Simulation summary

1. tetragonal SrTiO3 [I4/mcm], Ag on Ti's site, net spin 1 μB at charge -2 and 0 μB at charge -3: HISS (remark: depends on the cell's size; may include a distortion of the host itself; such values missed their lab check) 0 K emission peak width (FWHM) for capture of a VBM hole by the -3 charge state 0.50 eV
2. rutile GeO2, Cd incorporated on the Ge sublattice, spin state with total moment 2 μB for defect charge 0 and 1 μB for defect charge -1: HISS (remark: such values missed their lab check) FWHM at 0 K of the luminescence from electron capture by a centre of charge 0 0.58 eV
3. α-Al2O3 [R-3c], Mo on Al's site, net spin 0 μB at charge +3 and 1 μB at charge +2: r2SCAN (remark: such values missed their lab check) FWHM at 0 K of the luminescence from electron capture by a centre of charge +3 0.69 eV
4. zinc-blende GaP [F-43m], vacancy of P, net spin 0 μB at charge +3 and 1 μB at charge +2: DD-r²SCAN (remark: one charge is never the lowest (negative U); such values missed their lab check) FWHM at 0 K of the luminescence from electron capture by a centre of charge +3 0.15 eV
5. C [Fd-3m], Pd on C's site, net spin 2 μB at charge 0 and 3 μB at charge -1: DD-r²SCAN (remark: the spin is unsure; such values missed their lab check) FWHM at 0 K of the luminescence from electron capture by a centre of charge 0 0.20 eV, 0 K emission peak width (FWHM) for capture of a VBM hole by the -1 charge state 0.22 eV
6. monoclinic HfO2 [P21/c], Nb on Hf's site next to Si on Hf's site, net spin 1 μB at charge 0 and 2 μB at charge -1, in a metastable form at charge 0: HSE06 (remark: the host also self-traps holes; such values missed their lab check) 0 K emission peak width (FWHM) for capture of a VBM hole by the -1 charge state 0.54 eV
7. wurtzite BeO, B incorporated on the Be sublattice, overall spin moment 0 μB when the defect charge is -3, 1 μB when it is -4, metastable arrangement when it is -3: HISS (remark: the same atoms are lower as another defect; an unsure charge correction; such values missed their lab check) 0 K emission peak width (FWHM) for capture of a VBM hole by the -4 charge state 0.74 eV
8. alpha-quartz SiO2 [P3221, trigonal], C incorporated on the O sublattice adjacent to F incorporated on the O sublattice, spin state with total moment 0 μB for defect charge +3 and 1 μB for defect charge +2: DD-r²SCAN (remark: one charge is never the lowest (negative U); the pair isn't bound at some charges; an unsure charge correction; such values missed their lab check) FWHM at 0 K of the luminescence from electron capture by a centre of charge +3 0.79 eV
9. rutile TiO2, Mg incorporated on the Ti sublattice, overall spin moment 0 μB when the defect charge is 0, 1 μB when it is -1, metastable arrangement when it is -1: DD-r²SCAN (remark: the same atoms are lower as another defect; one charge is never the lowest (negative U); depends on the cell's size; the host also self-traps holes; such values missed their lab check) 0 K emission peak width (FWHM) for capture of a VBM hole by the -1 charge state 0.54 eV
10. β-Ga2O3 [C2/m], Al on Ga's site next to a vacancy of O, on the Ga site with 6 O neighbours at a mean 2.00 Å and the O site with 4 Ga neighbours at a mean 2.01 Å, net spin 0 μB at charge +2 and 1 μB at charge +1, in a metastable form at charge +1: r2SCAN (remark: one charge is never the lowest (negative U); it has rearranged away from the named sites; the pair isn't bound at some charges; the host also self-traps holes; such values missed their lab check) 0 K emission peak width (FWHM) for capture of a VBM hole by the +1 charge state 0.51 eV
11. β-Si3N4, Ti incorporated on the Si sublattice adjacent to a N vacancy, N site with Si coordination number 3 and average bond distance 1.73 Å, supercell moment 0 μB for charge +3, 1 μB for charge +2, metastable atomic arrangement for charge +2: DD-r²SCAN (remark: it has rearranged away from the named sites; one charge is never the lowest (negative U); such values missed their lab check) FWHM at 0 K of the luminescence from electron capture by a centre of charge +3 0.55 eV, 0 K emission peak width (FWHM) for capture of a VBM hole by the +2 charge state 0.55 eV
12. 4H-SiC [P63mc], Mg on Si's site next to interstitial C, on the quasi-cubic site of Si, net spin 1 μB at charge +1 and 0 μB at charge 0, in a metastable form at charge +1: HISS (remark: such values missed their lab check) FWHM at 0 K of the luminescence from electron capture by a centre of charge +1 0.45 eV
13. 2H-AlN, Hf incorporated on the Al sublattice, spin state with total moment 0 μB for defect charge +1 and 1 μB for defect charge 0: HISS (remark: such values missed their lab check) 0 K emission peak width (FWHM) for capture of a VBM hole by the 0 charge state 0.60 eV
14. zinc-blende GaAs [F-43m], Si on As's site next to a vacancy of As, net spin 0 μB at charge +2 and 1 μB at charge +1: HISS (remark: one charge is never the lowest (negative U); such values missed their lab check) FWHM at 0 K of the luminescence from electron capture by a centre of charge +2 0.11 eV
15. diamond cubic Si [Fd-3m, cubic], substitutional Pt dopant adjacent to an interstitial Li atom, spin state with total moment 1 μB for defect charge 0 and 2 μB for defect charge -1: HISS (remark: the spin is unsure; such values missed their lab check) FWHM at 0 K of the luminescence from electron capture by a centre of charge 0 0.12 eV, 0 K emission peak width (FWHM) for capture of a VBM hole by the -1 charge state 0.11 eV
16. cubic Y2O3 [Ia-3, cubic], Hf incorporated on the Y sublattice, Y site with O coordination number 6 and average bond distance 2.28 Å, supercell moment 1 μB for charge 0, 0 μB for charge -1, metastable atomic arrangement for charge -1: r2SCAN (remark: a lower electronic state was found; one charge would lose its carrier to a band; the host also self-traps holes; such values missed their lab check) 0 K emission peak width (FWHM) for capture of a VBM hole by the -1 charge state 0.47 eV
17. alpha-GaN, Ca incorporated on the Ga sublattice adjacent to P incorporated on the N sublattice, overall spin moment 1 μB when the defect charge is +2, 0 μB when it is +1, metastable arrangement when it is +1: DD-r²SCAN (remark: it has rearranged away from the named sites; one charge is never the lowest (negative U); such values missed their lab check) FWHM at 0 K of the luminescence from electron capture by a centre of charge +2 0.41 eV
18. ordered Hf0.5Zr0.5O2 [Pc, monoclinic], oxygen divacancy, Hf2Zr1-coordinated O site (⟨d⟩ 2.11 Å) and Hf2Zr2-coordinated O site (⟨d⟩ 2.19 Å), net magnetization 0 μB at charge -2, 1 μB at charge -3: r2SCAN (remark: one charge is never the lowest (negative U); one charge would lose its carrier to a band; the host also self-traps holes; such values missed their lab check) 0 K emission peak width (FWHM) for capture of a VBM hole by the -3 charge state 0.47 eV
19. MgO [Fm-3m], Hg on Mg's site, net spin 2 μB at charge +2 and 1 μB at charge +1: HISS (remark: such values missed their lab check) FWHM at 0 K of the luminescence from electron capture by a centre of charge +2 0.69 eV
20. cubic In2O3, Te incorporated on the O sublattice, spin state with total moment 0 μB for defect charge +4 and 1 μB for defect charge +3: HSE06 (remark: it has rearranged away from the named sites; one charge is never the lowest (negative U); the host also self-traps holes; such values missed their lab check) 0 K emission peak width (FWHM) for capture of a VBM hole by the +3 charge state 0.42 eV
21. hexagonal La2O3 [P-3m1, trigonal], C incorporated on the La sublattice, overall spin moment 0 μB when the defect charge is -1, 1 μB when it is -2, metastable arrangement when it is -1: r2SCAN (remark: it has rearranged away from the named sites; one charge is never the lowest (negative U); the same atoms are lower as another defect; the host also self-traps holes; such values missed their lab check) 0 K emission peak width (FWHM) for capture of a VBM hole by the -2 charge state 0.52 eV
22. sphalerite ZnSe, Cr incorporated on the Zn sublattice, spin state with total moment 3 μB for defect charge +1 and 4 μB for defect charge 0: HSE06 (remark: such values missed their lab check) FWHM at 0 K of the luminescence from electron capture by a centre of charge +1 0.19 eV
23. alpha-CaF2, Y incorporated on the Ca sublattice, overall spin moment 1 μB when the defect charge is 0, 0 μB when it is -1, metastable arrangement when it is 0: HISS (remark: one charge is never the lowest (negative U); such values missed their lab check) 0 K emission peak width (FWHM) for capture of a VBM hole by the -1 charge state 0.59 eV
24. cubic BAs [F-43m, cubic], Cu incorporated on the B sublattice, spin state with total moment 1 μB for defect charge -1 and 0 μB for defect charge -2: HSE06 (remark: such values missed their lab check) FWHM at 0 K of the luminescence from electron capture by a centre of charge -1 0.12 eV, 0 K emission peak width (FWHM) for capture of a VBM hole by the -2 charge state 0.12 eV